First-principles data

Experiment gives Cu3AsS4 (enargite, Pmn21) a density of 4.45 g/cm³ (natural mineral). With r2SCAN meta-GGA, we obtain for Cu3AsS4 (P-43m, cubic) a crystal density of 4.49 g cm⁻³, an energy above the lowest-energy combination of other phases of 36 meV/atom, an atomization energy per atom of 3.56 eV atom⁻¹ and a density of states at the Fermi level of 0.25 per eV per atom.

With r2SCAN, against HSE06's band edges, we obtain for Hg on Si's site in monoclinic Cu2SiS3 (Cc) an EA − EV of 0.21 eV and a depth of the defect's deepest level from the nearer band edge of 0.60 eV.

With r2SCAN meta-GGA, we obtain for Zn3Mn9O16 (P-4m2, tetragonal) (remark: the magnetic order is undecided) a net magnetic moment μ of 0.18 μB/atom.

Calculations on Na2CdGe2Se6 (Cc, monoclinic) with r2SCAN meta-GGA yield a computed energy gap of 1.94 eV.

With r2SCAN+rVV10, we obtain for a (100) slab of ordered Mg0.5Zn0.5Te (P-4m2, tetragonal) a specific surface energy of 0.44 J m⁻².

Calculations on interstitial Cu in Sr2PtTiO6 (I4/m) with r2SCAN, against HSE06's band edges yield a position of the defect's donor level below E_CBM of 0.16 eV, an EA − EV of 2.42 eV and a depth of the defect's deepest level from the nearer band edge of 0.96 eV.

With r2SCAN+rVV10, we obtain for TaIr5Al4 (P4/mmm) a net magnetic moment μ of 0.00 μB/atom.

With r2SCAN meta-GGA, we obtain for Sc2InSe4 (Cmcm, orthorhombic) a net magnetic moment μ of 0.00 μB/atom.

With r2SCAN meta-GGA, we obtain for Zr2Ti2C3 (R-3m) an average volume per atom of 13.3 Å3/atom.

With r2SCAN meta-GGA, we obtain for Zr4FePt (I422, tetragonal) a bulk modulus B0 of 124 GPa.

With derived from a search for surface states (r2SCAN), we obtain for YAlN2 (Pmc21, orthorhombic) (remark: may differ on a face or cut of like energy) a bulk bandgap retention at the surface with a semilocal functional of 76 %.

With r2SCAN meta-GGA, we obtain for Ba3Pb2O7 (I4/mmm, tetragonal) a crystal density of 7.68 g cm⁻³, an energy above the lowest-energy combination of other phases of 6 meV/atom and an atomization energy per atom of 4.72 eV atom⁻¹.